According to r²SCAN + T-matrix, the cobalt interstitial in 3C-CSi in F-43m (charge state -1) (remark: not checked against measurements; the defect's scattering is probably a little low; a charged defect's resonance can depend on the cell's size) has a f_res,min from the phonon scattering phase shifts, sharp or broad resonance of 5.6 THz. According to PBEsol (partly with r²SCAN force constants) + T-matrix, a hydrogen dopant on a nitrogen site in AlN (charge state +2) (remark: not checked against measurements; the defect's scattering is probably a little low; a charged defect's resonance can depend on the cell's size) has a f_res,min from the phonon scattering phase shifts, sharp or broad resonance of 4.0 THz. At the r²SCAN + T-matrix level, the phosphorus interstitial in zinc-blende GeSi in F-43m (ordered model, q = +1) (remark: not checked against measurements; the real, disordered material conducts heat much less well; rough, as an atom is too loosely held to be harmonic) shows a f_res,min from the phonon scattering phase shifts, sharp or broad resonance of 1.5 THz. At the r²SCAN + T-matrix level, the copper interstitial in sapphire (Al2O3) (+2 charge state with 1 unpaired e⁻) (remark: not checked against measurements; the defect's scattering is probably a little low; a charged defect's resonance can depend on the cell's size; leaves out scattering by the defect's spin or reorientation) shows a f_res,min from the phonon scattering phase shifts, sharp or broad resonance of 3.2 THz. According to HSE06 (partly with r²SCAN force constants) + T-matrix, Cl on O's site in wurtzite BeO in P63mc (charge +1) (remark: not checked against measurements; the defect's scattering is probably a little low; a charged defect's resonance can depend on the cell's size) has a f_res,min from the phonon scattering phase shifts, sharp or broad resonance of 7.9 THz. At the PBEsol (partly with r²SCAN force constants) + T-matrix level, a vacant O lattice site in GaInO4Zn in R3m (ordered configuration, O site with Zn_1In_3 coordination, +2 charge state) (remark: not checked against measurements; the defect's scattering is probably a little low; a charged defect's resonance can depend on the cell's size; the real, disordered material conducts heat much less well; a lower structure may have been missed; this charge state may not be the stable one) shows a f_res,min from the phonon scattering phase shifts, sharp or broad resonance of 2.2 THz. According to PBEsol (partly with r²SCAN force constants) + T-matrix, an antimony dopant on a boron site in zinc-blende BP (charge state +2) (remark: not checked against measurements; from a small supercell, whose images affect the defect strongly) has a f_res,min from the phonon scattering phase shifts, sharp or broad resonance of 3.6 THz. At the PBEsol (partly with r²SCAN force constants) + T-matrix level, interstitial Mn in C in Fd-3m (charge +1) (remark: not checked against measurements; from a small supercell, whose images affect the defect strongly; rough, as a distortion around the defect is nearly unstable) shows a f_res,min from the phonon scattering phase shifts, sharp or broad resonance of 5.0 THz. According to r²SCAN + T-matrix, substitutional chlorine in Si (+2 charge state with 1 unpaired e⁻) (remark: not checked against measurements; leaves out scattering by the defect's spin or reorientation; rough, as an atom is too loosely held to be harmonic; its structure depends on the supercell's size) has a f_res,min from the phonon scattering phase shifts, sharp or broad resonance of 1.3 THz. At the HSE06 (partly with r²SCAN force constants) + T-matrix level, a tantalum dopant on a gallium site in GaP (neutral charge state, spin magnetic moment 2 μB) (remark: not checked against measurements; leaves out scattering by the defect's spin or reorientation; from a small supercell, whose images affect the defect strongly) shows a f_res,min from the phonon scattering phase shifts, sharp or broad resonance of 2.3 THz. At the r²SCAN + T-matrix level, the zinc interstitial in c-BN (zero net charge) (remark: not checked against measurements) shows a f_res,min from the phonon scattering phase shifts, sharp or broad resonance of 6.1 THz. At the r²SCAN + T-matrix level, a vacant B lattice site in cubic AsB in F-43m (charge state -3) (remark: not checked against measurements; a lower structure may have been missed; this charge state may not be the stable one) shows a f_res,min from the phonon scattering phase shifts, sharp or broad resonance of 5.0 THz.